First-principles data

Crystal	Space group	Case	Method	Result
Mg2CdSnZn4O8	P1	-	HSE06@PBE	calculated band gap 1.66 eV
LiGaO2	P41212	(001) surface, 6.4 Å film	PBEsol	avg. NN distance r_NN 1.821 angstrom; film thickness t from the outermost nuclear positions 5.025 angstrom; minimum atomic pair distance r_min 1.742 angstrom